Simulation summary

Task: estimate the LAK on r2SCAN geometries result for an In atom (neighbours O at 2.08, 2.10, 2.13, 2.23 and 2.27 Å; nearest metal Ga at 3.04 Å; 2.17 Å from the defect) at an O vacancy (charge +1; the missing O was bonded to 3 In and 1 Zn; nearest metals Zn at 1.8 Å, In at 2.2 Å, In at 2.4 Å, In at 2.5 Å and Zn at 3.0 Å) in InGaZnO4 in the amorphous phase (remark: not checked against measurements; a learned potential made the glass; the isotropic part lacks core polarization; this form is never the stable one in HSE06).
Answer: a_iso(¹¹⁵In) 574 MHz, ¹¹⁵In hyperfine coupling tensor principal component (smallest in magnitude) 526 MHz, A_mid(¹¹⁵In) (hyperfine principal value of intermediate magnitude) 532 MHz and largest-magnitude eigenvalue of the In-115 hyperfine matrix 662 MHz